We ran HSE on ordered Sr₀.₇₅Ca₀.₂₅Se₂ [P2] and found that its lowest optical phonon at the zone centre (negative if imaginary) is 52.46 cm⁻¹.

When MgCd₂Te₃ [Cmc2₁] (-1.5% uniaxial strain along [001]) is calculated with GGA-PBEsol, the lowest optical phonon at the zone centre (negative if imaginary) is 27.82 cm⁻¹.

When Ba₂IrZnO₆ [Fm3̄m] (+2% biaxial strain in the (001) plane) is calculated with PET-OMat-S (machine-learned potential) (remark: not the ground state), the lowest optical phonon at the zone centre (negative if imaginary) is 63.66 cm⁻¹.

When ZrCu₃S₄ [P4̄3m] is calculated with MACE-MPA-0 (machine-learned potential), the lowest optical phonon at the zone centre (negative if imaginary) is 66.96 cm⁻¹.

We ran r²SCAN on V2Co3 [I4/mmm] and found that its lowest optical phonon at the zone centre (negative if imaginary) is 107.7 cm⁻¹.

When YHf₂N₃ [P3̄m1] is calculated with GGA-PBEsol, the lowest optical phonon at the zone centre (negative if imaginary) is 103.9 cm⁻¹, the resistivity from phonons at 300 K (in the basal plane) is 12.82 μΩ cm, the resistivity from phonons at 300 K (along c) is 12.62 μΩ cm, the electron-phonon coupling constant λ is 0.519 and the electrons' mean free path at 300 K is 8.279 nm.

When SrAuCuGe₂ [I4̄m2] (+0.75% biaxial strain in the (001) plane) is calculated with HSE, the lowest optical phonon at the zone centre (negative if imaginary) is 37.63 cm⁻¹.

When GeSi₁₀C [P3m1] (-0.75% biaxial strain in the (11-20) plane) is calculated with GGA-PBEsol, the lowest optical phonon at the zone centre (negative if imaginary) is 63.35 cm⁻¹.

We ran r²SCAN on Cu2InAlS4 [I-42m] (-3% uniaxial strain along [001]) and found that its lowest optical phonon at the zone centre (negative if imaginary) is 71.80 cm⁻¹.

When layered LiMoO₂ [R3̄m] (at 6 GPa) is calculated with HSE12s, the lowest optical phonon at the zone centre (negative if imaginary) is 291.1 cm⁻¹.

When Co₂AlSi₂ [P3̄m1] (+1.5% biaxial strain in the (10-10) plane) is calculated with PET-OMat-S (machine-learned potential), the lowest optical phonon at the zone centre (negative if imaginary) is 187.6 cm⁻¹.

When PtCu₅ [P6̄2m] is calculated with EAM (force field), the lowest optical phonon at the zone centre (negative if imaginary) is 99.28 cm⁻¹.

We ran GFN1-xTB (tight binding) on Pd7Ga [Fm-3m] and found that its lowest optical phonon at the zone centre (negative if imaginary) is 62.82 cm⁻¹.

When ordered HgS₀.₆₂₅Te₀.₃₇₅ [P3m1] is calculated with r²SCAN, the lowest optical phonon at the zone centre (negative if imaginary) is 11.68 cm⁻¹.

When CsMg₄Sb₃ [P4/mmm] (at 2 GPa) is calculated with GGA-PBEsol, the lowest optical phonon at the zone centre (negative if imaginary) is 56.06 cm⁻¹.

We ran GGA-PBEsol on Ga₃NAs₂ [I4̄m2] and found that its lowest optical phonon at the zone centre (negative if imaginary) is 64.11 cm⁻¹.

We ran rVV10 on ZrWS₂Te₂ [P3m1] (at 2 GPa) and found that its lowest optical phonon at the zone centre (negative if imaginary) is 25.42 cm⁻¹.

When Hf3SnH [Pm-3m] is calculated with BEEF-vdW, the lowest optical phonon at the zone centre (negative if imaginary) is 118.9 cm⁻¹.

When BaZn₂SiSn [I4mm] is calculated with SevenNet-0 (machine-learned potential), the lowest optical phonon at the zone centre (negative if imaginary) is 27.45 cm⁻¹.

When Cs2SeBr6 [Fm-3m] is calculated with r²SCAN, the lowest optical phonon at the zone centre (negative if imaginary) is 39.23 cm⁻¹, the mean lattice thermal conductivity at 300 K is 0.480 W/(m K) and the mean lattice thermal conductivity at 300 K with a single isotope of each element is 0.526 W/(m K).

When SrGa2H6 [R3m] (on the lattice of RaGa2H6) is calculated with rVV10, the lowest optical phonon at the zone centre (negative if imaginary) is -469.5 cm⁻¹.

We ran PET-MAD-S 1.6 (machine-learned potential) on FeRu₃Ga₁₂ [Amm2] (+1.2% biaxial strain in the (001) plane) and found that its lowest optical phonon at the zone centre (negative if imaginary) is 61.06 cm⁻¹.

When Ag₃TiF₇ [Cm] is calculated with GGA-PBEsol, the lowest optical phonon at the zone centre (negative if imaginary) is 31.94 cm⁻¹, the mean electronic relative permittivity is 3.809 and the long-wavelength refractive index (mean over directions) is 1.952.

We ran HSE on MgTiPdIn [F4̄3m] and found that its lowest optical phonon at the zone centre (negative if imaginary) is 65.45 cm⁻¹.

When CdZn3Se2Te2 [Cm] (+2.4% biaxial strain in the (001) plane) is calculated with GGA-PBEsol, the lowest optical phonon at the zone centre (negative if imaginary) is 39.10 cm⁻¹.

We ran r²SCAN on B4P3Sb [Amm2] and found that its lowest optical phonon at the zone centre (negative if imaginary) is 139.9 cm⁻¹, its mean lattice thermal conductivity at 300 K is 157.4 W/(m K) and its mean lattice thermal conductivity at 300 K with a single isotope of each element is 178.0 W/(m K).

We ran r²SCAN on VMo [Imma] and found that its lowest optical phonon at the zone centre (negative if imaginary) is 201.0 cm⁻¹, its electron-phonon coupling constant λ is 0.324 and its electrons' mean free path at 300 K is 9.855 nm.

When MgZrAuAg [F4̄3m] is calculated with PBEsol+SOC, the lowest optical phonon at the zone centre (negative if imaginary) is 83.93 cm⁻¹.

When Pd₅ZnAs [P4/mmm] (on the lattice of Pd5ZnP) is calculated with PET-OMat-S (machine-learned potential), the lowest optical phonon at the zone centre (negative if imaginary) is 89.18 cm⁻¹.

When HfMoNiSi₂ [I4̄m2] is calculated with GGA-PBEsol, the lowest optical phonon at the zone centre (negative if imaginary) is 75.61 cm⁻¹.

When β-silicon nitride [P6₃/m] is calculated with DFT-LDA, the lowest optical phonon at the zone centre (negative if imaginary) is 179.8 cm⁻¹.

We ran PET-OMat-S (machine-learned potential) on V4PdZn [P4/mmm] (on the lattice of V4NiZn) and found that its lowest optical phonon at the zone centre (negative if imaginary) is 61.32 cm⁻¹.